DFT results

r²SCAN run on NaCaAsO₄ (Pnma) finished: magnetic moment = 0.00 μB/atom
HSE06 run on Ba2VO4 (P21/c) (remark: the magnetic order is undecided) finished: magnetic moment = 0.14 μB/atom
HSE06 run on hollandite-type MnO₂ finished: magnetic moment = 0.00 μB/atom
r²SCAN run on ZnCN₂ (R3̄m) finished: magnetic moment = 0.00 μB/atom
r2SCAN+rVV10 run on Cr₁₅Ta₁₆TeO₈₈ (R3m) finished: magnetic moment = 0.00 μB/atom
r2SCAN+U+rVV10 run on Mg₃ZnCr₈F₄₈ (P1̄) (remark: the magnetic order is undecided) finished: magnetic moment = 0.13 μB/atom
r²SCAN run on WZnAl2 (I4/mmm) finished: magnetic moment = 0.00 μB/atom
r²SCAN run on Y₃VCo₈ (R3̄m) finished: magnetic moment = 0.00 μB/atom